Calculated properties

| formula | symmetry | functional | net magnetization [μ_B/atom] |
|---|---|---|---|
| AlRuCo | I4mm | BEEF-vdW | 0.73 |
| GdCd2 | Fd-3m | rSCAN | 2.56 |